{"formula": "LiGdHg10Se4S8", "sg": "Pc", "xc": "r2SCAN+rVV10", "mass density [g/cm3]": 7.15, "ΔE vs. competing phases [meV atom⁻¹]": 90, "E_coh [eV/atom]": 2.49}
{"formula": "Ba6RuSn2", "sg": "Fm-3m, cubic", "xc": "r2SCAN+rVV10", "mass density [g/cm3]": 5.49, "ΔE vs. competing phases [meV atom⁻¹]": 188, "E_coh [eV/atom]": 3.34, "total density of states (TDOS) at E_F [per eV per atom]": 0.46}
{"formula": "GaTi14NbO32", "sg": "I-4m2, tetragonal", "case": "NSP calculation", "xc": "r2SCAN+U", "mass density [g/cm3]": 4.03}
{"formula": "Ta10NbPd", "sg": "P4/mmm, tetragonal", "xc": "PBEsol", "mass density [g/cm3]": 16.04, "ΔE vs. competing phases [meV atom⁻¹]": 7, "total density of states (TDOS) at E_F [per eV per atom]": 0.97}
{"formula": "lithium nitride hydride", "sg": "I41/a, tetragonal", "xc": "r2SCAN", "mass density [g/cm3]": 1.24, "ΔE vs. competing phases [meV atom⁻¹]": -3, "E_coh [eV/atom]": 2.70}
{"formula": "PdSn2", "sg": "Cmce, orthorhombic", "xc": "r2SCAN", "mass density [g/cm3]": 8.62, "E_coh [eV/atom]": 3.80, "total density of states (TDOS) at E_F [per eV per atom]": 0.296}
{"formula": "PrAg16Ga8Al7Se32", "sg": "P1", "xc": "HSEsol", "mass density [g/cm3]": 5.47, "ΔE vs. competing phases [meV atom⁻¹]": 29}
{"formula": "Ca5Au2Sb", "sg": "I4/mcm, tetragonal", "xc": "r2SCAN", "mass density [g/cm3]": 5.15, "ΔE vs. competing phases [meV atom⁻¹]": 27, "E_coh [eV/atom]": 3.32, "total density of states (TDOS) at E_F [per eV per atom]": 0.48}
{"formula": "lanthanum metal", "sg": "P63/mmc, hexagonal", "xc": "r2SCAN+rVV10", "mass density [g/cm3]": 6.14, "E_coh [eV/atom]": 4.25, "total density of states (TDOS) at E_F [per eV per atom]": 1.03, "measured": "La (hexagonal close-packed, P63/mmc): density = 6.17 g/cm³ (293 K); La (hexagonal, P63/mmc): cohesive energy = 4.47 eV per atom"}
{"formula": "Sr2ZnScAsO3", "sg": "P4/nmm", "xc": "r2SCAN", "mass density [g/cm3]": 5.07, "E_coh [eV/atom]": 5.17}
{"formula": "Rb10K9In(N3)20", "sg": "P1", "xc": "r2SCAN+rVV10", "mass density [g/cm3]": 2.64, "ΔE vs. competing phases [meV atom⁻¹]": 31, "E_coh [eV/atom]": 4.04}
{"formula": "SbSe2", "sg": "C2/m, monoclinic", "xc": "optB86b-vdW", "mass density [g/cm3]": 5.72, "ΔE vs. competing phases [meV atom⁻¹]": 0}